Calculated properties

Compound	Symmetry	System	Method	Remark	Formation enthalpy [eV atom⁻¹]
Hf2Ni12Si7 (hafnium nickel silicide)	P-3, No. 147	-	GGA-PBEsol	-	-0.7
Ti3Cr2C2N3	I4mm, No. 107	-	GGA-PBEsol	-	-1.0
KInSe (potassium indium selenide)	Cmcm, No. 63	-	GGA-PBEsol	-	-0.8
C8H6N2O2S4	P-1, No. 2	-	r2SCAN+D3(BJ)-ATM	-	-0.2
Co2MgSi (cobalt magnesium silicide)	Fm-3m, No. 225	-	RPA@PBEsol	doubtful: it includes the strain energy of another functional's geometry	-0.2
Sc6Zn5Si (scandium zinc silicide)	Cmmm, No. 65	-	N12	-	-0.4
TiV2Mo	Immm	-	HSE	-	0.0
Ta2V2CrRh intermetallic	P-1, No. 2	-	mBEEF	doubtful: it includes the strain energy of another functional's geometry	-0.2
MnFeIr2Co2Pb2	P-4m2, No. 115	-	GGA-PBEsol	-	0.3
ScTe4 (scandium telluride)	P4/mcc, No. 124	-	WC	-	-0.6
Fe6ZnSi	R-3m	-	r²SCAN	-	-0.1
Co2Cu2Ni	P-1	P-1 order with 50% unlike pairs	MACE-MPA-0 (machine-learned potential)	-	0.1
RbInS2 (rubidium indium sulfide)	R-3m, No. 166	-	WC	doubtful: it includes the strain energy of another functional's geometry	-0.9
BeMg4Se5	I-4	-	HSE	-	-1.3
Ir2Si3	P-4c2	-	r²SCAN	-	-0.4
InGa5B2As8	R3m, No. 160	-	r²SCAN	-	-0.2
CaTi2O5	P-1	-	GGA-PBEsol	-	-3.2
ThCu2As2 (thorium copper arsenide)	P-3m1, No. 164	-	HSE	doubtful: it includes the strain energy of another functional's geometry	-0.8
Lu2IrCrO8 (lutetium iridium chromium oxide)	Cmmm, No. 65	-	r²SCAN	-	-2.3
Cu2CrSe4 (copper chromium selenide)	P-42m, No. 111	-	rev-vdW-DF2	-	-0.2
Rb4NaAgLi2Te4	I-42m, No. 121	-	PET-OMat-S (machine-learned potential)	-	-0.9
TiVS2 (titanium vanadium sulfide)	P312, No. 149	-	r²SCAN	-	-1.3
Sn4SSe2Te	P4/mmm	-	SG4	-	-0.4
Hf4MgN2Te	P-6m2, No. 187	-	AM05	doubtful: it includes the strain energy of another functional's geometry	-1.1
Pb2NbSnO6 (lead niobium tin oxide)	P4/mmm, No. 123	-	SevenNet-l3i5 (machine-learned potential)	-	-1.6
Ti2Al3Co3	R-3m	-	AM05	doubtful: it includes the strain energy of another functional's geometry	-0.3
BaB2GeO6	R-3, No. 148	-	SevenNet-l3i5 (machine-learned potential)	-	-2.4
Hg2Be3Se5	R3m	-	SevenNet-0 (machine-learned potential)	-	-0.4
KNaMnH6	P42/mmc	-	PET-OMat-S (machine-learned potential)	-	-0.1
Mo2TaSnS8 (molybdenum tantalum tin sulfide)	Amm2, No. 38	-	rVV10	-	-0.7
CaInVF6 (calcium indium vanadium fluoride)	P312, No. 149	-	HSE	-	-3.2
Mg2CuScS4	I-42m	-	MACE-MPA-0 (machine-learned potential)	-	-1.3